DFT results

Calculations on the (110) surface of FeTi2Hf in P4/mmm (6.3 Å thick film) with GGA-PBE (remark: doubtful) yield a work function of 4.11 eV.
Calculations on the (110) surface of body-centered cubic vanadium metal (10.6 Å thick film) with WC yield a density of states within about 0.2 eV of the Fermi level of 1.688 states/eV per atom.
Calculations on the (100) surface of Ga2AlAs3 in I-4m2 (10.2 Å film) with GGA-PBE yield a mean distance to the nearest neighbour of 2.476 Å, a distance between the film's outermost nuclei of 8.632 Å and a shortest distance between two atoms of 2.447 Å.
With r²SCAN, we obtain for Cu substituting for Ag in La2AuAgSb4 in P-4m2 (1 in 4) a density of states within about 0.4 eV of the Fermi level of 0.257 states/eV per atom.
When Ti0.5Si0.5O2 (alloy) is measured, the static permittivity is 23 (sol-gel film calcined at 600 C, 0.5 kHz to 13 MHz, approximate). With LDA, we obtain for TiSiO4 (titanium orthosilicate) in Cmmm (remark: doubtful) a static dielectric constant of 62.1.
Calculations on the (11-20) surface of Zn2AsI in P3m1 (8.3 Å thick film) with PET-MAD-S 1.6 (machine-learned potential) yield a surface energy of 0.29 J/m².
Calculations on Ti2ZrHfO8 in Imm2 with GGA-PBEsol yield a formation energy of -3.32 eV per atom.
Calculations on the (001) surface of ZrTiO4 in P2/c (5.1 Å film) with GGA-PBEsol yield an ionization energy of 5.99 eV.
With PET-OMAD-S (machine-learned potential), we obtain for a neutral Si vacancy (site 6 of 8) in GeSi2 in P3m1 (Si-rich environment, 36 atoms per supercell) a formation energy of 2.99 eV.
With GGA-PBE, we obtain for the (010) surface of calcium dicarbide-II in C2/c (6.1 Å thick film) an ionization energy of 4.91 eV.
Calculations on the (11-20) surface of VC in P-6m2 (5.6 Å film) with r²SCAN yield a density of states within about 0.2 eV of the Fermi level of 0.535 states/eV per atom, a spin polarisation near the Fermi level of 33.29 % and a largest spin moment on one atom of 0.678 μB.
Calculations on Mg substituting for In in InGaAsSb in R3m (1 in 7) with optB88-vdW (remark: doubtful: it includes the strain energy of another functional's geometry) yield a substitution energy of -0.34 eV.
Calculations on the (110) surface of CoTe2 (cobalt ditelluride) in Pa-3 (4.4 Å thick film) with PET-OMAD-S (machine-learned potential) yield a surface energy of 0.76 J/m².
With GGA-PBEsol, we obtain for the (110) surface of AlMn2Ta in Fm-3m (8.4 Å thick film) a magnetic moment of 0.73 μB per atom.
With WC, we obtain for the (010) surface of TiRuO4 in Cmmm (13.3 Å thick film) (remark: doubtful: it includes the strain energy of another functional's geometry) a surface energy of 0.76 J/m².
With GGA-PBEsol, we obtain for a neutral Sb-on-As antisite in Zn2Ni2SbAs in P4mm (24-atom simulation cell) a density of states within about 0.4 eV of the Fermi level of 0.389 states/eV per atom.